We ran optB88-vdW//rev-vdW-DF2 on surface-bound NO on the (211) facet of rhodium (simulation cell of 1.07 nm² in the surface plane) and found that its mean adsorption energy per adsorbate (negative if bound) (0.9 per nm²) is -2.83 eV, its mean adsorption energy per adsorbate (negative if bound) (3.7 per nm²) is -2.78 eV, its mean adsorption energy per adsorbate (negative if bound) (5.6 per nm²) is -2.70 eV, its mean adsorption energy per adsorbate (negative if bound) (7.5 per nm²) is -2.63 eV, its mean adsorption energy per adsorbate (negative if bound) (9.4 per nm²) is -2.53 eV and its mean adsorption energy per adsorbate (negative if bound) (11.2 per nm²) is -2.44 eV. When the point defect W(Ti) in titanium(IV) carbide (TiC) (Fm-3m) is calculated with PBEsol on r2SCAN geometries (remark: not checked against measurements), the solution energy (against bulk W and bulk Ti) is 0.77 eV. When the reaction O-H* + Ti(NMe2)4 → O-Ti(NMe2)3* + HNMe2 (Ti(NMe2)4 = tetrakis(dimethylamido)titanium) on a-Al2O3 with a surface OH coverage of 7.2 per nm² (lateral cell area: 1.11 nm²) is calculated with r2SCAN+rVV10 (remark: one patch of a glass that a learned potential made; other bonds change too; the slab has a lower form), the length of the new Ti-O bond in the product is 1.89 Å. When the point defect H(i) in alpha-beryllium monoxide (lowest-energy structure on the migration pathway) is calculated with DFT-HSE06 (remark: a rival form or path lies close; not checked against measurements), the relaxation volume (charge +1, Fermi level at the valence band top) is 4.6 Å³ and the relaxation volume (charge +1, Fermi level at the conduction band bottom) is 12.6 Å³. When the gas-phase reaction SeH(CF3) → Se + CHF3 is calculated with transition-state theory on PBE0-D3(BJ)//ωB97M-V (remark: not checked against measurements; the products need a change of spin), the log10 of the high-pressure rate constant in s⁻¹ (200 °C) is -15.8, the log10 of the high-pressure rate constant in s⁻¹ (300 °C) is -10.8 and the log10 of the high-pressure rate constant in s⁻¹ (400 °C) is -7.2. When a substrate-free HfO2 film 6 cation layers thick, cut parallel to the (110) plane of the tetragonal P42/nmc crystal (Miller indices referred to a 3.6 × 3.6 × 5.2 Å cell, under -1.5% biaxial strain, clean surfaces) is calculated with r2SCAN+rVV10 (remark: not checked against measurements), the in-plane stress along the cell's 4.97 Å edge (of the equally strained bulk crystal, positive if tensile) is -8.89 GPa, the in-plane stress perpendicular to the cell's 4.97 Å edge (of the equally strained bulk crystal, positive if tensile) is -6.62 GPa and the in-plane shear stress magnitude along the cell's 4.97 Å edge (of the equally strained bulk crystal) is 0.00 GPa. When Bi on Mo's site at the 1/2⟨111⟩ edge dislocation in Mo (Im-3m) (Burgers vector 1/2⟨111⟩, line along ⟨112⟩, glide plane (110), one defect per 7.7 Å of line) is calculated with DFT-PBEsol, the distance from Bi to its nearest atom (in the bulk) is 2.8 Å and the Löwdin charge of Bi (in the bulk) is 0.00 e. We ran rev-vdW-DF2 on the reaction Ir(C2H4)(Cp)* → Ir(C2H4)* + (Cp)* on Al/Ir-terminated IrAl(110) (remark: this method missed its lab check) and found that its activation barrier from the adsorbed reactant is 0.76 eV. When a Ga atom (neighbours O at 1.82, 1.83 and 1.90 Å; nearest metal In at 2.99 Å; 1.85 Å from the defect) at an O vacancy (charge +1; the missing O was bonded to 1 In and 1 Ga; nearest metals Ga at 1.9 Å, In at 1.9 Å, In at 3.2 Å, Zn at 3.5 Å and Zn at 3.9 Å) in underdense amorphous InGaZnO4 of density 4.75 g/cm³ is calculated with HSE06 on r2SCAN geometries (remark: a learned potential made the glass; this form is never the stable one in HSE06), the net s spin on the atom (in its PAW sphere) is 0.054 electrons, the net p spin on the atom (in its PAW sphere) is 0.081 electrons and the net d spin on the atom (in its PAW sphere) is 0.008 electrons. When the band of the antisymmetric deformation of CH3 bonded to N (12 modes per cell) at the reacting site after the step O-H* + Hf(NMe2)4 → O-Hf(NMe2)3* + HNMe2 on Ge(100)-(2×1):H,OH (one of each per dimer, OH at the same end of every dimer in a row) (lateral cell size 1.3 nm²) is calculated with rev-vdW-DF2 (remark: not checked against measurements; the product may have lower forms), the infrared intensity (per cell, field normal to the surface) is 18 km/mol. When one Ar atom in amorphous Nb2O5 (at one cell's lowest site, centred 2.89 Å from the nearest atom of the undisturbed glass, closest contact Ar to O 2.95 Å) is calculated with PBE0-D3(BJ) on r2SCAN+rVV10 geometries (remark: not checked against measurements; a learned potential made the glass), the solution energy (from the free gas, negative if bound) is -0.11 eV. When the reaction RuO(EtCp)* → RuO* + (EtCp)* on Ru(0001) is calculated with harmonic transition-state theory on RPBE//rev-vdW-DF2 (remark: DFT didn't follow the whole path), the log10 of the forward rate constant in s⁻¹ (200 °C) is -5.7, the log10 of the forward rate constant in s⁻¹ (300 °C) is -2.6, the log10 of the forward rate constant in s⁻¹ (400 °C) is -0.4 and the log10 of the backward rate constant in s⁻¹ (300 °C, per site at unit coverages) is -1.1.